Simulation summary

Formula & Symmetry & System & Functional & Remark & Result \\
\hline
Mn2Fe2Pt2CoNi & Pm & 1 + 1 superlattice & LAK & doubtful: the average over energy may be far from the value at the Fermi level itself, and can even change the other way & density of states within about 0.4 eV of the Fermi energy 0.496 states/eV per atom \\
ordered MnSb$_{0.5}$As$_{0.5}$ & P$\bar{6}$m2 & 3/3 superlattice & GGA-PBEsol & - & E$_{f}$ -0.08 eV per atom \\